{"formula": "Y3Ni4B4C3", "sg": "No. 139", "case": "point defect V_Y⁰, 2a position, fractional coordinates 0, 0, 0, yttrium-rich environment", "xc": "DFT-r2SCAN", "formation enthalpy [eV]": 4.63}